Computed values

formula; system; theory; remark; Fermi level with the valence band maximum set to zero [eV]; increase in the optical gap ΔEg,opt [eV]; optical effective mass of electrons m*_opt [m_e]; unscreened free-carrier plasma energy [eV]
MgZnO2 (Pmc2₁) with 1.56% F on the O site, 6.6×10²⁰ F atoms/cm³; ordered alloy, periodic array of neutral dopants, site beside 2 Mg and 2 Zn, at the undoped r2SCAN lattice, site symmetry m, no spin-orbit coupling; DFT-r2SCAN; "the same calculation in HSE06 missed its lab check; another form is close in energy, and other methods may prefer it"; 3.337; 0.686; 0.445; 1.43
MgZnO2 in space group Pmc2₁ doped to 1.3×10²¹ cm⁻³ with Nb on the Mg sublattice (6.25% of sites); chemically ordered alloy, periodic neutral impurities, r2SCAN lattice of the undoped host, spin-orbit coupling neglected; HSE06 on r²SCAN geometries; this method missed its lab check; 4.821; 0.986; 0.482; 1.95